orthorhombic K2SbO2(PO4) (Pnma, no. 62) was studied in r2SCAN, where its non-SOC r2SCAN band gap equals 3.52 eV.
Within r2SCAN, CsAgPtBr6 (P312) is found to have a non-SOC r2SCAN band gap of 1.21 eV.
Within r2SCAN, rhombohedral Rb2Ca(CO3)2 (R-3m, no. 166) is found to have a non-SOC r2SCAN band gap of 5.23 eV.
monoclinic Ra2OIF (C2/m, no. 12) was studied in r2SCAN, where its non-SOC r2SCAN band gap equals 2.97 eV.